DFT results

monoclinic lutetium scandium tantalum oxide (LuScTa2O8) [Cm] by rSCAN -> direction-averaged hole mass m_h (harmonic mean) 7.787 m0
monoclinic scandium aluminum indium nitride (Sc4AlInN6) [C2/m] by PBEsol -> direction-averaged hole mass m_h (harmonic mean) 0.493 m0, G_H 142.4 GPa, E_Hill 348.7 GPa, Γ-point frequency of the computational cell's topmost phonon branch 639.9 cm-1, excess enthalpy over a mechanical mixture of Immm Sc2AlN3 and Immm Sc2InN3 7.761 meV per atom, Poisson's ratio (Voigt–Reuss–Hill average) 0.224
orthorhombic SnGeSi2O8 [Imm2] by PBEsol -> direction-averaged hole mass m_h (harmonic mean) 1.317 m0
monoclinic AgBi2S3Br [P21/m] by PBEsol -> direction-averaged hole mass m_h (harmonic mean) 0.526 m0, G_H 19.26 GPa, E_Hill 51.94 GPa, Poisson's ratio (Voigt–Reuss–Hill average) 0.348, speed of sound (longitudinal, polycrystalline) 3.402 km/s
Cs2ZnCl4 [P21/m] by PBEsol (remark: doubtful) -> direction-averaged hole mass m_h (harmonic mean) 1.360 m0
SnGeSi4O12 [C222] by PBE (remark: doubtful) -> direction-averaged hole mass m_h (harmonic mean) 3.129 m0
monoclinic Lu2GeSiO7 [Cm] by SCAN (remark: doubtful) -> direction-averaged hole mass m_h (harmonic mean) 3.247 m0
KSbO3 [R-3] by PBE (remark: doubtful) -> direction-averaged hole mass m_h (harmonic mean) 4.113 m0
monoclinic indium gallium aluminum nitride (InGaAlN3) [P21] by revPBE+D3(BJ) -> direction-averaged hole mass m_h (harmonic mean) 0.472 m0
HfSiC2 [R3m] by r²SCAN (remark: doubtful) -> direction-averaged hole mass m_h (harmonic mean) 1.138 m0
monoclinic Bi2Sc2S3Te3 [Cm] by optB88-vdW -> direction-averaged hole mass m_h (harmonic mean) 0.606 m0, G_H 19.37 GPa, E_Hill 48.76 GPa, Γ-point frequency of the computational cell's topmost phonon branch 264.6 cm-1
cubic magnesium cadmium gallium oxide (MgCdGa4O8) [F-43m] by LDA (remark: doubtful) -> direction-averaged hole mass m_h (harmonic mean) 2.808 m0
trigonal ScAgP2S6 [P-31c] by r2SCAN+D3(BJ) -> direction-averaged hole mass m_h (harmonic mean) 2.199 m0
trigonal cesium thallium titanium fluoride (CsTlTiF6) [P3m1] by LDA (remark: doubtful: it relaxed to a cell whose proportions differ from the given one's by over 8%) -> direction-averaged hole mass m_h (harmonic mean) 2.260 m0, excess enthalpy over a mechanical mixture of P-3m1 Tl2TiF6 and P-3m1 Cs2TiF6 8.824 meV per atom
tetragonal barium strontium hafnium oxide (BaSrHf2O6) [I-42m] by BLYP (remark: doubtful) -> direction-averaged hole mass m_h (harmonic mean) 2.293 m0
monoclinic Sr4MgZnB4O12 [C2/m] by PBE (remark: doubtful) -> direction-averaged hole mass m_h (harmonic mean) 1.329 m0